Calculated properties

When Si replacing B in BPS4 [I-4] (substituted fraction x = 1/5) is calculated with PBEsol, the substitution energy is 0.95 eV.

We ran r2SCAN+rVV10 on Bi replacing Sn in dolomite-type SrB2SnO6 [R-3] (substituted fraction x = 1/4) and found that its substitution energy is 3.27 eV.

When Ga replacing Si (site 1 of 2) in HfZrSi2O8 [I-4] (substituted fraction x = 1/4) is calculated with MACE-MPA-0 (machine-learned potential), the substitution energy is 4.30 eV.

When Hg replacing In in Sc3InN4 [I4/mmm] (substituted fraction x = 1/4) is calculated with PET-OMat-S (machine-learned potential), the substitution energy is 2.97 eV.

When Zn replacing Al (site 2 of 2) in In4Al2N5P [Cm] (substituted fraction x = 1/4) is calculated with LDA (remark: doubtful: it includes the strain energy of another functional's geometry), the substitution energy is 2.17 eV.

We ran SevenNet-l3i5+D3(BJ) (machine-learned potential) on Hg replacing Al in In2AlN3 [P3m1] (substituted fraction x = 1/4) and found that its substitution energy is 4.79 eV.

When Zn substituting for Ga in Ti2Ga [P63/mmc] (1 in 12) is calculated with r2SCAN+SOC (remark: doubtful: it includes the strain energy of another functional's geometry), the substitution energy is 1.00 eV.

We ran rev-vdW-DF2 on Sn replacing Al (next to 3 Al, 3 Cu, 3 Ni and 1 Pt) in PtNiCuAl3 [R3m] (substituted fraction x = 1/12) (remark: doubtful: it includes the strain energy of another functional's geometry) and found that its substitution energy is 0.71 eV.

When Ta replacing Nb in delta-NbNi3 (substituted fraction x = 1/8) is calculated with optB88-vdW (remark: doubtful: it includes the strain energy of another functional's geometry), the substitution energy is -0.19 eV.

When In replacing Sn in PbSnSeTe [R3m] (substituted fraction x = 1/7) is calculated with PET-OMAD-S (machine-learned potential), the substitution energy is 0.07 eV.

We ran MACE-MPA-0+D3(BJ) (machine-learned potential) on Sn replacing Al (site 2 of 2) in InGaAl2N4 [I-4] (substituted fraction x = 1/8) and found that its substitution energy is 3.25 eV.

When S replacing Cl in Cs2TiCl6 [Fm-3m] (substituted fraction x = 1/24) is calculated with MACE-MPA-0 (machine-learned potential), the substitution energy is 2.09 eV.

When Zn replacing Al in Ga3AlAs4 [I222] (+0.5% (100) epitaxial strain, dopant fraction 1/4) is calculated with PBEsol+D3 (remark: doubtful: it includes the strain energy of another functional's geometry), the substitution energy is 1.13 eV.

We ran PET-OMAD-S (machine-learned potential) on Hg substituting for Ag (site 1 of 2) in Ag3AsSe4 [I-42m] (1 in 12) and found that its substitution energy is -0.20 eV.

We ran revTPSS on Pd replacing Ge in SiGeO4 [Cmmm] (substituted fraction x = 1/4) (remark: doubtful: it includes the strain energy of another functional's geometry) and found that its substitution energy is 4.45 eV.

We ran PBEsol on S substituting for N (site 1 of 2) in beta-Si3N4 [P63/m] (1 in 16) and found that its substitution energy is 5.50 eV.

When Sb replacing Te (site 2 of 2) in W3MoSe6Te2 [P3m1] (substituted fraction x = 1/8) is calculated with r2SCAN+rVV10 (remark: doubtful: it includes the strain energy of another functional's geometry), the substitution energy is 1.21 eV.

When Se replacing Sb in GaAlSb2 [P-4m2] (substituted fraction x = 1/16) is calculated with RPBE (remark: doubtful: it includes the strain energy of another functional's geometry), the substitution energy is -0.38 eV.

When Al substituting for In in Sc3In2N5 [R-3m] (1 in 6) is calculated with SevenNet-0+D3(BJ) (machine-learned potential), the substitution energy is -2.51 eV.

We ran PBE on Bi substituting for Hf (4-fold site) in Hf2SnSiO8 [I-4m2] (1 in 4) (remark: doubtful: it includes the strain energy of another functional's geometry) and found that its substitution energy is 7.98 eV.

When Hg substituting for Ga in zinc-blende GaN [F-43m] (1 in 16) is calculated with SCAN (remark: doubtful: it includes the strain energy of another functional's geometry), the substitution energy is 5.29 eV.

We ran LAK on Sn substituting for Sb in TiSb2 [I4/mcm] (1 in 16) (remark: doubtful: it includes the strain energy of another functional's geometry) and found that its substitution energy is 0.30 eV.

When Te replacing I in wurtzite CuI [P63mc] (substituted fraction x = 1/18) is calculated with PBE, the substitution energy is 0.55 eV.

We ran MACE-MPA-0 (machine-learned potential) on Cu replacing Ni in NiAl [R-3m] (biaxially strained by +1.6% in the (0001) plane ({111} in cubic notation), substituted fraction 1/16) and found that its substitution energy is 0.56 eV.